When an ordered monolayer of the amine C4H11N (R-NH2 → RNH2*, R = butyl) on clean Ir(111) (3.93 molecules per nm², 1 per cell) is calculated with optB88-vdW on rev-vdW-DF2 geometries (remark: not checked against measurements; a thicker slab probably binds a little more strongly), the energy of reaction per attached molecule starting from the unfunctionalised substrate and the gas (negative if downhill) is -1.52 eV.
When Pca2₁ ZrO<sub>2</sub> with 6.25% In on cation sites, compensated by vacancies on 1.56% of O sites ((111) film at +2% biaxial strain, one quasi-random Zr30In2O63 cell, uniform polarization reversal through the tetragonal structure) is calculated with HSE06 on r2SCAN+rVV10 geometries (remark: not checked against measurements; probably an upper bound), the ferroelectric switching barrier is 20.5 meV per formula unit.
When diffusion of the pair of substitutional W and a vacancy on Ni sites along the (011) twin boundary in MnP-type NiSi is calculated with GGA-PBEsol (remark: not checked against measurements), the energy change on moving the defect from bulk NiSi to the boundary (negative if energetically favourable) is -0.52 eV.
When the band of the bend of OH bonded to Hf and Si (mixed with the Si-O stretch of OH bonded to Si; bend of OH bonded to Si; 2 modes per cell) at the reacting site before the step Hf-O-H* + Ti(OMe)4 → Hf-O-Ti(OMe)3* + MeOH (earlier: HfCl4 binds at O-H and loses Cl as HCl, then H2O replaces the grafted group's Cl with OH, releasing HCl (three times)) on (101)-oriented alpha-cristobalite SiO<sub>2</sub> with 4.9 Q3 Si-OH surface sites per nm² (1.6 nm² cell) is calculated with GGA-PBEsol (remark: such values missed their lab check in r2SCAN+rVV10), the intensity-weighted mean harmonic frequency is 973 cm⁻¹.
We ran RPBE//rev-vdW-DF2 on the reaction SiH3CH3* → SiH2CH3* + H* on Si-terminated CoSi2(111) precovered with 5.4 Co per nm² (1.12 nm² cell) (remark: the saddle has no imaginary mode on a rigid slab; it binds differently on the clean surface) and found that its coverage-induced shift of the transition-state energy from its clean-surface value, both relative to the gas phase is -1.64 eV.
We ran PBEsol (partly with r2SCAN force constants) + T-matrix and Boltzmann transport on an As substitutional on Zn in ZnInGaO<sub>4</sub> (R3m) (ordered model, charge +1, no free-carrier scattering, 1e20 defects/cm³) (remark: the same calculation in r2SCAN missed its lab check on dopants that give free carriers; the real, disordered material conducts heat much less well; rough, as it relaxed to another structure than r2SCAN's; that move may be an artifact of one k-point) and found that its mean phonon-defect scattering rate at 1.5 THz (mass perturbation only) is 0.014 ns⁻¹ and its mean phonon-defect scattering rate at 4 THz (mass perturbation only) is 4.0 ns⁻¹.
We ran CCSD(T)//ωB97X-D3(BJ) on the gas-phase protolysis NbI5 + H2O2 → Nb(OOH)I4 + HI (remark: the same calculation in ωB97M-V missed its lab check on transition metals' reaction enthalpies) and found that its ΔH<sub>r</sub>(T = 298 K) is -30.5 kJ mol⁻¹.
When tetragonal (P42/nmc) ZrO2 with Mg on 3.12% of the cation sites, compensating vacancies on 1.56% of the O sites and uncompensated vacancies on 1.56% of the O sites (stress-free, one quasi-random Zr31MgO62 cell) is calculated with r2SCAN+rVV10, the average Bader charge of Mg is 1.77 e, the average Bader charge of Zr is 2.66 e and the average Bader charge of O is -1.36 e.
We ran r²SCAN on a F substitutional on O neighboring a La substitutional on Hf in monoclinic HfO<sub>2</sub> (in its lowest form at each charge) (remark: not checked against measurements) and found that its relaxation volume in charge state -2 with the Fermi level at the valence band maximum is 16.6 Å^3, its relaxation volume (charge state -2, electron reservoir at the CBM) is 14.9 Å^3, its formation energy shift per percent of tensile biaxial (001) strain, q = -2, at E<sub>F</sub> = E<sub>V</sub> is -214 meV/% and its formation energy strain slope, uniaxial tension ∥ [100], q = -2, E<sub>F</sub> − E<sub>VBM</sub> = 0 is -111 meV/%.
When H<sub>2</sub> adsorbed on the Ru(10-15) surface with 2.4 preadsorbed acetylacetonate ligands per nm² (1.69 nm² cell, acac: acetylacetonate) is calculated with rev-vdW-DF2 (remark: this method missed its lab check on clean surfaces; it may split as it lands; the clean surface's cell may differ in width), the coverage-induced change in adsorption energy from the clean surface (positive if weaker) is 0.09 eV.
When a Li substitutional on Ga in 3C-GaP (charge -1, spin 1/2, about C3v symmetry, nucleus: P with 3 Ga at 2.31 to 2.33 Å and 1 Li at 2.33 Å, 3.94 Å from the atom with the most spin, mean of 3 alike) is calculated with r2SCAN on HSE06 geometries (remark: the isotropic part lacks core polarization), the isotropic hfcc a(³¹P) is 27.3 MHz and the ³¹P anisotropic hyperfine coupling constant b (A∥ = a + 2b) is 13.4 MHz.
We ran r2SCAN-D4/SMD//B3LYP-D4 on HF<sub>2</sub>⁻-induced splitting of MoO<sub>2</sub>(OH)-OMoO<sub>2</sub>OH (MoO<sub>3</sub> model cluster) at its Mo–O bond under aqueous conditions (no further explicit waters, etchant at 1 mol/L, a path on which the metal first binds the new group) (remark: this method missed its lab check; includes the metal's uptake of water; the metal may hold too few waters; with so few waters the separated reactants lie too high, so the etchant seems too reactive; forms with a further bridge, which can be much lower, were left out) and found that its Gibbs energy change ΔG for forming the prereaction complex from the separated reactants at 25 °C is -34.2 kJ mol⁻¹, its ΔG of TS1 for Mo-F bond formation at 25 °C with respect to the separate reactants is -21.7 kJ mol⁻¹, its Gibbs energy with respect to the infinitely separated reactants of the intermediate with the bond intact and a new group other than water coordinated to the metal at 25 °C is -38.4 kJ mol⁻¹, its Gibbs energy of the second transition state relative to the separated reactants (Mo-F forms, Mo-O breaks and H transfer, 25 °C) is -33.6 kJ/mol and its Gibbs free energy of the product complex relative to the separated reactants at 25 °C is -45.1 kJ mol⁻¹.
We ran one-shot HSE06 on r2SCAN+rVV10 orbitals and geometries on a freestanding (010)-oriented ZrO<sub>2</sub> thin film 6 cation layers thick, cut from the ferroelectric orthorhombic Pca2_1 phase (polar axis c, 2×1 cell, bare, doped with 1 La for Zr and 1 interstitial H per 54 Å² cell, dopants in the middle layers) (remark: not checked against measurements; the doped film is only metastable) and found that its solution energy with chemical potentials set by H<sub>2</sub>O, hexagonal La<sub>2</sub>O<sub>3</sub> and monoclinic ZrO<sub>2</sub> is -0.238 eV per La.
When an As antisite on the Ga site neighboring a Ga vacancy in zincblende GaAs (F-43m) (charge -2, spin 1/2, about Cs symmetry, nucleus: As with 3 Ga at 2.43 to 2.44 Å, 7.84 Å from the atom with the most spin) is calculated with PBEsol on HSE06 geometries, the local spin population from Voronoi analysis is 0.022 electrons.
We ran r2SCAN+rVV10 on the reaction Si-N + HCl → Si-Cl + H-N of one molecule with one Si-N bond in Hf<sub>2</sub>Si<sub>2</sub>O<sub>5</sub>N<sub>2</sub> in the amorphous state (at one 1.72 Å bond picked as typical, with the attacked Si bonded to 2 O and 2 N, and the leaving N to 3 Si at angles of 109° and 128° to the bond) (remark: barely checked against measurements; a learned potential made the glass; other bonds change too; probably about 0.2 eV too low, to judge by coupled cluster on molecules; the search is unsure in glasses with a metal; the attacked bond doesn't fully break) and found that its energy of the transition state with respect to the separated reactants (free molecule and glass) is 2.05 eV.
We ran GGA-PBEsol on a free-standing 0.79 nm thick (0001) film of Co (P63/mmc) (4 atomic layers, with 9.6 H atoms/nm² adsorbed in an ordered layer on the top face) (remark: this method missed its lab check on elements' work functions) and found that its work function Φ averaged over both faces is 5.08 eV.